First-principles data

LC-ωPBE + transition-state theory with a kT/h prefactor run on near-interface Si dangling bond backed by three C, SiO₂ on 4H-SiC(11̄00), 0.3 Å into the 4H-SiC from interface 2, total charge 0, reaction: Si• + H2 → Si-H + H (remark: one path at one site in one model; the same calculation in HSE06 missed its lab check) finished: log10 kf (kf in s⁻¹, ZPE-corrected) at 125 °C = 5.2, log10 kf (kf in s⁻¹, ZPE-corrected) at 400 °C = 8.6